Simulation summary

According to r2SCAN, a neutral copper vacancy defect (VCu) (site 2 of 3) in RuCu3Al4 (P4/mmm) (32-atom supercell) has a mean radial shift ⟨Δr⟩ of the defect's first neighbours (negative if inward) of -0.112 Å and a maximum change in position of a host atom of 0.116 Å. According to r2SCAN, a neutral magnesium vacancy defect (VMg) (site 1 of 2) in Mg2CdZn4O7 (Cm) (28-atom supercell) has a mean radial shift ⟨Δr⟩ of the defect's first neighbours (negative if inward) of 0.319 Å and a maximum change in position of a host atom of 0.407 Å. According to r2SCAN, a neutral iron vacancy defect (VFe) (site 2 of 3) in Fe4Co3NiB4 (Amm2) (36-atom supercell) has a mean radial shift ⟨Δr⟩ of the defect's first neighbours (negative if inward) of -0.041 Å and a maximum change in position of a host atom of 0.122 Å. At the r2SCAN level, a neutral molybdenum vacancy defect (VMo) (site 2 of 2) in TaMoCN (P3m1) (32-atom supercell) shows a mean radial shift ⟨Δr⟩ of the defect's first neighbours (negative if inward) of 0.059 Å and a maximum change in position of a host atom of 0.144 Å. According to r2SCAN, a neutral oxygen vacancy defect (VO) in K2ScRuO6 (Fm-3m) (40-atom supercell) has a mean radial shift ⟨Δr⟩ of the defect's first neighbours (negative if inward) of 0.121 Å and a maximum change in position of a host atom of 0.154 Å. At the r²SCAN+D3(BJ) level, a neutral arsenic vacancy defect (VAs) (site 2 of 2) in AsSeS (P1) (36-atom supercell) shows a mean radial shift ⟨Δr⟩ of the defect's first neighbours (negative if inward) of 0.152 Å and a maximum change in position of a host atom of 1.926 Å. At the r2SCAN level, a neutral gallium vacancy defect (VGa) in MgZrGa2 (P4/mmm) (32-atom supercell) shows a mean radial shift ⟨Δr⟩ of the defect's first neighbours (negative if inward) of -0.025 Å and a maximum change in position of a host atom of 0.126 Å. According to PBEsol, a neutral silver vacancy defect (Va_Ag) (2-fold site) in Ag3VF8 (C222) (36-atom supercell) has a mean radial shift ⟨Δr⟩ of the defect's first neighbours (negative if inward) of 0.018 Å and a maximum change in position of a host atom of 0.677 Å. According to HSE06, a neutral hydrogen vacancy defect (VH) in LiHSe (lithium hydrogen selenide) (Cc) (72-atom supercell) has a mean radial shift ⟨Δr⟩ of the defect's first neighbours (negative if inward) of 0.183 Å and a maximum change in position of a host atom of 1.133 Å. According to r2SCAN, a neutral platinum vacancy defect (VPt) (site 4 of 5) in MoCrPt14 (P4/mmm) (32-atom supercell) has a mean radial shift ⟨Δr⟩ of the defect's first neighbours (negative if inward) of -0.075 Å and a maximum change in position of a host atom of 0.088 Å. At the r2SCAN level, a neutral zinc vacancy defect (VZn) (site 4 of 7) in CaPdZn11 (P-1) (26-atom supercell) shows a mean radial shift ⟨Δr⟩ of the defect's first neighbours (negative if inward) of -0.024 Å and a maximum change in position of a host atom of 0.205 Å. According to r2SCAN, a neutral magnesium vacancy defect (VMg) in Mg2CdZn2Se5 (I-4m2) (30-atom supercell) has a mean radial shift ⟨Δr⟩ of the defect's first neighbours (negative if inward) of -0.046 Å and a maximum change in position of a host atom of 0.078 Å. At the r2SCAN level, a neutral Cu-on-S antisite in CuHgSI (Pna21) (32-atom cell) shows a mean radial shift ⟨Δr⟩ of the defect's first neighbours (negative if inward) of -0.382 Å and a maximum change in position of a host atom of 1.207 Å. At the r2SCAN level, a neutral silver vacancy defect (VAg) (next to 6 Ag and 6 Al) in Ag4Al3 (Immm) (35-atom supercell) shows a mean radial shift ⟨Δr⟩ of the defect's first neighbours (negative if inward) of -0.063 Å and a maximum change in position of a host atom of 0.142 Å. According to r2SCAN, a neutral H vacancy (site 2 of 2) in RbH4VO2F4 (C2/c) (24-atom cell) has a mean radial shift ⟨Δr⟩ of the defect's first neighbours (negative if inward) of 0.242 Å and a maximum change in position of a host atom of 0.279 Å. According to r2SCAN, a neutral Y-on-In antisite in SrY3In4 (P4/mmm) (32-atom cell) has a mean radial shift ⟨Δr⟩ of the defect's first neighbours (negative if inward) of -0.021 Å and a maximum change in position of a host atom of 0.237 Å. At the r2SCAN level, a neutral Sc-on-Hf antisite (next to 3 Hf, 1 Sc and 12 Zn) in ScHf3Zn8 (P3m1) (36-atom cell) shows a mean radial shift ⟨Δr⟩ of the defect's first neighbours (negative if inward) of 0.011 Å and a maximum change in position of a host atom of 0.018 Å. According to r2SCAN, a neutral zirconium vacancy defect (VZr) in Zr2AgS4 (I4_1/amd) (28-atom supercell) has a mean radial shift ⟨Δr⟩ of the defect's first neighbours (negative if inward) of 0.085 Å and a maximum change in position of a host atom of 0.188 Å. At the r2SCAN level, neutral antisite yttrium on the indium sublattice (YIn) (site 2 of 3) in YIn6GaN8 (P-42m) (32-atom supercell) shows a mean radial shift ⟨Δr⟩ of the defect's first neighbours (negative if inward) of 0.057 Å and a maximum change in position of a host atom of 0.057 Å. According to HSE06, neutral antisite tellurium on the cadmium sublattice (TeCd) in Mg2CdZnTe4 (R3m) (32-atom supercell) has a mean radial shift ⟨Δr⟩ of the defect's first neighbours (negative if inward) of 0.138 Å and a maximum change in position of a host atom of 0.333 Å. According to r2SCAN, a neutral copper vacancy defect (VCu) in Sc2IrCu (Fm-3m) (32-atom supercell) has a mean radial shift ⟨Δr⟩ of the defect's first neighbours (negative if inward) of -0.049 Å and a maximum change in position of a host atom of 0.049 Å. According to r2SCAN, a neutral boron vacancy defect (VB) in Ca3Ir2B (C2/c) (24-atom supercell) has a mean radial shift ⟨Δr⟩ of the defect's first neighbours (negative if inward) of -0.074 Å and a maximum change in position of a host atom of 0.249 Å. According to r2SCAN, a neutral scandium vacancy defect (VSc) (site 2 of 4) in Sc5Al3N8 (P-4) (32-atom supercell) (remark: doubtful: the cell, or its vacuum, may be too small for this result) has a mean radial shift ⟨Δr⟩ of the defect's first neighbours (negative if inward) of 0.552 Å and a maximum change in position of a host atom of 0.560 Å. At the r2SCAN level, a neutral manganese vacancy defect (VMn) in brownmillerite-type Sr2MnGaO5 (36-atom supercell) shows a mean radial shift ⟨Δr⟩ of the defect's first neighbours (negative if inward) of 0.169 Å and a maximum change in position of a host atom of 0.454 Å.